compound & space group & theory & result \\
\hline
MgRh₂IrO₆ & R3 & r²SCAN & elastic stiffness C15 -13.3 GPa \\
TlSmS₂ & R3̄m & r2SCAN+rVV10 & elastic stiffness C11 92.7 GPa; elastic stiffness C12 27.1 GPa; elastic stiffness C13 33.3 GPa; elastic stiffness C33 82.9 GPa; elastic stiffness C44 29.8 GPa; elastic stiffness C14 11.6 GPa \\
MnSnSb₂O₈ & Cmmm & r2SCAN+U & elastic stiffness C11 463 GPa; elastic stiffness C12 24.5 GPa; elastic stiffness C13 148 GPa; elastic stiffness C22 285 GPa; elastic stiffness C23 119 GPa; elastic stiffness C33 404 GPa \\
clinopyroxene CaCoSi₂O₆ & - & r2SCAN+U & elastic stiffness C11 213 GPa; elastic stiffness C12 86.2 GPa; elastic stiffness C13 68.4 GPa; elastic stiffness C22 172 GPa; elastic stiffness C23 72.8 GPa; elastic stiffness C33 275 GPa \\
Y₂BiO₂ & I4/mmm & r²SCAN & elastic stiffness C11 146 GPa; elastic stiffness C12 72.0 GPa; elastic stiffness C13 35.7 GPa; elastic stiffness C33 119 GPa; elastic stiffness C44 22.4 GPa; elastic stiffness C66 62.1 GPa \\
KAlP₄O₁₂ & C2/m & r²SCAN & elastic stiffness C11 132 GPa; elastic stiffness C12 8.8 GPa; elastic stiffness C13 30.0 GPa; elastic stiffness C22 118 GPa; elastic stiffness C23 22.2 GPa; elastic stiffness C33 95.2 GPa \\
LaZrZn2 & P4/mmm & r²SCAN & elastic stiffness C11 97.4 GPa; elastic stiffness C12 61.7 GPa; elastic stiffness C13 61.3 GPa; elastic stiffness C33 107 GPa; elastic stiffness C44 39.0 GPa; elastic stiffness C66 62.5 GPa \\
Sr₄Ca₈Mg & C2/m & r²SCAN & elastic stiffness C11 34.6 GPa; elastic stiffness C12 5.2 GPa; elastic stiffness C13 8.6 GPa; elastic stiffness C22 33.2 GPa; elastic stiffness C23 11.8 GPa; elastic stiffness C33 26.4 GPa \\